crystal & space group & method & result \\
\hline
CsEuFeO$_{3}$ & No. 63 & r²SCAN+U & volume 19.7 Å³/atom \\
BrCl$_{2}$Cs$_{2}$IPb & No. 107 & r²SCAN+rVV10 & volume 41.6 Å³/atom \\
CaAl2As2O7 & R32 & r²SCAN & mean Bader basin volume (Ca) 13.0 Å³; mean Bader basin volume (Al) 3.5 Å³; mean Bader basin volume (As) 18.1 Å³; mean Bader basin volume (O) 16.7 Å³ \\
RhS$_{4}$Sb & No. 12 & r²SCAN+rVV10 & mean electron mass 2.50 m_e \\